formula & case & method & remark & minimum segregation energy over all sites, relative to a substitutional site in bulk Cu (negative if bound) [eV] \\
\hline
platinum at the Σ3 (111)[1-10] symmetric tilt grain boundary in fcc copper & one solute atom per 0.66 nm² & RPBE & the same calculation in r2SCAN missed its lab check & 0.01 \\